Calculated properties

Experimentally, unstrained LiTaO3 (R3c) has a band gap of 4.7 eV. We ran HSE on ferroelectric LiTaO3 (R3c) (+0.8% biaxial strain in the (10-10) plane) and found that its calculated VBM–CBM gap is 5.36 eV.
When monoclinic In4YLa3O12 (Pm) is calculated with GGA-PBEsol, the average electronic part of the relative permittivity is 4.887 and the static refractive index n(0) averaged over directions is 2.211.
We ran HSE on PdAl2F6 (Fm-3m) (on the lattice of PdTl2F6) and found that its calculated VBM–CBM gap is 1.85 eV.
We ran HLE17 on hexagonal Ca3SeC3 (P-6m2) and found that its calculated min. direct gap is 2.301 eV.
We ran HSE06+D3 on monoclinic AuPS2 (Pm) and found that its calculated VBM–CBM gap is 1.54 eV.
When trigonal Al9CuTi2 (P-3m1) is calculated with r2SCAN+SOC, the DOS within ~0.4 eV of E_F is 0.385 states/eV per atom.
When monoclinic AlGaAs2 (Cm) is calculated with evGW@r2SCAN, the calculated VBM–CBM gap is 2.00 eV.
When Ag2AuSbTe4 (I-42m) is calculated with DFT-LDA (remark: doubtful: it includes the strain energy of another functional's geometry), the enthalpy of formation is 0.07 eV/atom.
We ran r2SCAN+D3(BJ) on BaVAsO6 (P312) and found that its hole effective mass m_h* harmonically averaged over directions is 2.035 m0.
We ran PET-MAD-S 1.6 (machine-learned potential) on tetragonal MoTa5Si2 (P-4m2) (remark: without LO-TO splitting) and found that its highest optical phonon frequency at Γ is 290 cm⁻¹.
When cubic GaMnRu2 (Fm-3m) (at the lattice parameters of Co2MnGa) is calculated with r²SCAN, the net magnetic moment μ is 0.54 μB per atom.
When orthorhombic BiAuKCs (Ama2) is calculated with HSE, the mean atomic volume is 41.2 A^3/atom.